## clean (110) surface of tungsten, reaction Hf(NMe2)4 → Hf(NMe2)3* + NMe2* (Hf(NMe2)4 = tetrakis(dimethylamido)hafnium) at a full inhibitor layer of (diethylamino)trimethylsilane (bound by SiMe3(NEt2) → SiC7H18N* + ½ H2; 2.0 per nm²), surface cell area 1.48 nm², p = 10 Pa
transition-state theory on r²SCAN+rVV10 results
remark: not checked against measurements; an unconfirmed saddle; other bonds change too; the inhibitors move aside, over an unknown barrier; with estimated vibrations
log10 of the prefactor of the reaction from the adsorbed state in s⁻¹ (250 °C): 8.2
log10 of the rate constant of the reaction from the adsorbed state in s⁻¹ (250 °C): -10.9

## methylated amorphous SiO$_{2}$ with 2.8 Si-CH$_{3}$/nm² and 1.4 OH/nm² (model of SiOCH), reaction C-H* + RuO4 → C-(RuO4·H)* at a full inhibitor layer of pivalic acid (bound by tBuCOOH + OH* → C5H9O2* + H2O; 0.7 per nm²), surface cell area 1.45 nm², p = 10 Pa
transition-state theory on r²SCAN+rVV10 results
remark: not checked against measurements; one patch of a glass that a learned potential made; the slab may have a lower form; with estimated vibrations
log10 of the prefactor of the reaction from the adsorbed state in s⁻¹ (250 °C): 11.7
log10 of the rate constant of the reaction from the adsorbed state in s⁻¹ (250 °C): -1.9